one-shot HSE06 on r²SCAN+rVV10 orbitals and geometries gives a free-standing (-101) film of 8 cation layers cut from monoclinic (P21/c) HfO2 (with 5 H2O taken up on each face per 35 Å² cell) (remark: this method missed its lab check; some molecules are loosely bound and turn easily; sensitive to the arrangement of H; the k-mesh can miss a band edge) an average bulk-referenced IP of the two surfaces of 6.69 eV.

one-shot HSE06 on r²SCAN+rVV10 orbitals and geometries predicts that a free-standing ZrO₂ slab (parent phase: polar orthorhombic Pca21, orientation: (010), cation layers: 6) (polar axis c, 2×1 cell, bare, doped with 1 Ti for Zr per 54 Å² cell, dopants in the outermost cation layer) (remark: not checked against measurements; the k-mesh can miss a band edge) has an ionization energy (IE) on the side nearer the dopant atoms of 8.63 eV, an ionization energy at the surface far from the dopants of 8.76 eV, a χ (dopant-side surface) of 3.36 eV, an EA (far face) of 3.49 eV and a theoretical electronic band gap (counting any surface states) of 5.27 eV.

one-shot HSE06 on r²SCAN+rVV10 orbitals and geometries gives a free-standing (10-10) film of 6 cation layers cut from wurtzite (P63mc) AlN (3×2 cell, bare, doped with 1 La for Al per 92 Å² cell, dopants in the second cation layer) (remark: not checked against measurements; the k-mesh can miss a band edge) an ionization energy (IE) on the side nearer the dopant atoms of 5.77 eV, an ionization energy at the surface far from the dopants of 6.44 eV, a χ (dopant-side surface) of 2.41 eV, an EA (far face) of 3.09 eV and a theoretical electronic band gap (counting any surface states) of 3.35 eV.

r²SCAN+rVV10 predicts that a freestanding 6-cation-layer (100) slab cleaved from bulk C2/m β-Ga₂O₃ (indexed on a 12.2 × 3.0 × 5.8 Å cell, 2×1 cell, bare, doped with 1 Sc for Ga per 35 Å² cell, dopants in the outermost cation layer) (remark: not checked against measurements; the k-mesh can miss a band edge) has an ionization energy (IE) on the side nearer the dopant atoms of 7.02 eV, an ionization energy at the surface far from the dopants of 7.33 eV, a χ (dopant-side surface) of 4.05 eV, an EA (far face) of 4.37 eV and a theoretical electronic band gap (counting any surface states) of 2.96 eV.

one-shot HSE06 on r²SCAN+rVV10 orbitals and geometries predicts that a substrate-free (101̄1) slab of 6 cation planes cut from hexagonal La₂O₃ (space group P-3m1) (indexed on a 3.9 × 3.9 × 6.1 Å cell, 2×1 cell, with 3 H2O taken up on each face per 55 Å² cell) (remark: this method missed its lab check; sensitive to the arrangement of H; the k-mesh can miss a band edge) has an average bulk-referenced IP of the two surfaces of 6.08 eV.

r²SCAN+rVV10 gives the 4-cation-layer free-standing (110) slab of α-PbO₂-structured TiO₂ (Pbcn) (indexed on a 4.5 × 5.5 × 4.9 Å cell, with 2 H2O taken up on each face per 35 Å² cell) (remark: not checked against measurements; sensitive to the arrangement of H; the k-mesh can miss a band edge) an energy from the valence band maximum to the vacuum level (average of both surfaces) of 7.95 eV, a χ (mean of both faces) of 4.71 eV and a theoretical electronic band gap (counting any surface states) of 3.24 eV.

r²SCAN+rVV10 predicts that a free-standing fluorite (Fm-3m) CeO₂(111) slab with 5 cation layers (at +2% biaxial strain, bare) (remark: the same calculation in HSE06 missed its lab check; the k-mesh can miss a band edge) has an average bulk-referenced IP of the two surfaces of 6.51 eV.

r²SCAN+rVV10 gives a vacuum-separated ZrO₂ (001) slab containing 6 cation planes and constructed from the antipolar orthorhombic structure (space group Pbca) (indexed on a 10.1 × 5.3 × 5.1 Å cell, bare, doped with 2 N for O and 1 O vacancy per 53 Å² cell, dopants in the middle layers) (remark: not checked against measurements; the doped film is only metastable; the k-mesh can miss a band edge) a higher of the two faces' vacuum levels minus the valence band edge energy of 6.59 eV, an ionisation energy on the lower-vacuum-level side of 5.83 eV, an EA (higher-vacuum-level surface) of 3.34 eV, an electron affinity of the surface with the lower vacuum level of 2.58 eV and a theoretical electronic band gap (counting any surface states) of 3.25 eV.

r²SCAN+rVV10 gives a free-standing (100) slab of tetragonal (P42/nmc) Hf₀.₅Zr₀.₅O₂ with 8 cation layers (indexed on a 3.6 × 3.6 × 5.2 Å cell, Hf and Zr in alternate planes, with 1 HCl taken up on each face per 37 Å² cell) (remark: the same calculation in HSE06 missed its lab check; sensitive to the arrangement of H; the k-mesh can miss a band edge) an average bulk-referenced IP of the two surfaces of 8.16 eV.

r²SCAN+rVV10 predicts that a free-standing (111) film of 6 cation layers cut from monoclinic (P21/c) ZrO2 (bare, doped with 1 Al for Zr and 1 interstitial H per 49 Å² cell, dopants in the middle layers) (remark: not checked against measurements; the k-mesh can miss a band edge) has a higher of the two faces' vacuum levels minus the valence band edge energy of 7.09 eV, an ionisation energy on the lower-vacuum-level side of 6.92 eV, an EA (higher-vacuum-level surface) of 3.03 eV, an electron affinity of the surface with the lower vacuum level of 2.85 eV and a theoretical electronic band gap (counting any surface states) of 4.06 eV.

one-shot HSE06 on r²SCAN+rVV10 orbitals and geometries gives a slab model of the monoclinic ZrO₂ (001) surface (P21/c, free-standing, 6 cation layers) (2×1 cell, bare, doped with 2 Ga for Zr and 1 O vacancy per 54 Å² cell, dopants in the middle layers) (remark: not checked against measurements; the doped film is only metastable; the k-mesh can miss a band edge) a higher of the two faces' vacuum levels minus the valence band edge energy of 8.84 eV, an ionisation energy on the lower-vacuum-level side of 8.77 eV, an EA (higher-vacuum-level surface) of 3.46 eV, an electron affinity of the surface with the lower vacuum level of 3.40 eV and a theoretical electronic band gap (counting any surface states) of 5.37 eV.

one-shot HSE06 on r²SCAN+rVV10 orbitals and geometries gives a substrate-free (0001) slab of 6 cation planes cut from hexagonal La₂O₃ (space group P-3m1) (indexed on a 3.9 × 3.9 × 6.1 Å cell, 2×2 cell, bare, doped with 1 Y for La per 53 Å² cell, dopants in the outermost cation layer) (remark: not checked against measurements; the k-mesh can miss a band edge) an ionization energy (IE) on the side nearer the dopant atoms of 6.29 eV, an ionization energy at the surface far from the dopants of 6.42 eV, a χ (dopant-side surface) of 1.04 eV, an EA (far face) of 1.16 eV and a theoretical electronic band gap (counting any surface states) of 5.25 eV.

one-shot HSE06 on r²SCAN+rVV10 orbitals and geometries gives a vacuum-separated HfO₂ (001) slab containing 6 cation planes and constructed from the antipolar orthorhombic structure (space group Pbca) (indexed on a 10.0 × 5.2 × 5.0 Å cell, bare, doped with 1 Si for Hf per 52 Å² cell, dopants in the outermost cation layer) (remark: not checked against measurements; the k-mesh can miss a band edge) an ionization energy (IE) on the side nearer the dopant atoms of 6.50 eV, an ionization energy at the surface far from the dopants of 7.84 eV, a χ (dopant-side surface) of 1.48 eV, an EA (far face) of 2.82 eV and a theoretical electronic band gap (counting any surface states) of 5.02 eV.

one-shot HSE06 on r²SCAN+rVV10 orbitals and geometries gives a slab model of the monoclinic Hf₀.₅Zr₀.₅O₂ (001) surface (P21/c, free-standing, 6 cation layers) (Hf and Zr in alternate planes, 2×1 cell, bare, doped with 1 La for Hf and 1 F for O per 53 Å² cell, dopants in the outermost cation layer at the face with the lower vacuum level before doping) (remark: not checked against measurements; the k-mesh can miss a band edge) an ionisation potential at the surface with the higher vacuum level before doping of 8.86 eV, an ionisation energy at the face with the lower vacuum level before doping of 7.46 eV, a χ at the face whose vacuum level was higher before doping of 3.25 eV, an EA on the side with the lower vacuum level before dopant incorporation of 1.85 eV and a theoretical electronic band gap (counting any surface states) of 5.61 eV.

one-shot HSE06 on r²SCAN+rVV10 orbitals and geometries predicts that an unsupported 7-cation-layer slab model of the (0001) surface of α-Al₂O₃ (corundum, R3̄c) (indexed on a 4.8 × 4.8 × 13.0 Å cell, 2×2 cell, bare, doped with 1 Sc for Al per 78 Å² cell, dopants in the middle layers) (remark: not checked against measurements; the k-mesh can miss a band edge) has a higher of the two faces' vacuum levels minus the valence band edge energy of 7.51 eV, an ionisation energy on the lower-vacuum-level side of 7.36 eV, an EA (higher-vacuum-level surface) of 1.33 eV, an electron affinity of the surface with the lower vacuum level of 1.18 eV and a theoretical electronic band gap (counting any surface states) of 6.18 eV.

r²SCAN+rVV10 predicts that a freestanding rutile-type GeO₂ (P42/mnm) nanosheet with (101) faces and a thickness of 6 cation layers (2×1 cell, with 2 × (O replaced by 2 F) on each face per 46 Å² cell) (remark: not checked against measurements; the k-mesh can miss a band edge) has an energy from the valence band maximum to the vacuum level (average of both surfaces) of 8.91 eV, a χ (mean of both faces) of 6.75 eV and a theoretical electronic band gap (counting any surface states) of 2.15 eV.